Simulation summary

HSEsol run on NbMoO5 in Amm2, No. 38, at 6 GPa finished: calculated bandgap energy = 0.00 eV
HSE06@PBE run on MoSeTe in Pm, No. 6, +0.5% uniaxial strain along [001] finished: calculated bandgap energy = 1.17 eV
HSE06@PBE run on LiAuO2 in C2/c, No. 15 finished: calculated bandgap energy = 2.94 eV
PBE+D3(BJ) run on WMoS3Te in P3m1 finished: calculated bandgap energy = 0.51 eV
DFT (LDA) run on TiOS in P-4m2, No. 115 finished: calculated bandgap energy = 0.83 eV
vdW-DF run on MnCdCl4, atomically thin sheet, on the lattice of MgCdCl4 finished: calculated bandgap energy = 2.28 eV
PBE+D4 run on Ga4Al4As7Sb in Pm, No. 6 finished: calculated bandgap energy = 0.42 eV
DFT (r2SCAN) run on Hf4CN3 in Pm-3m, No. 221 finished: calculated bandgap energy = 0.00 eV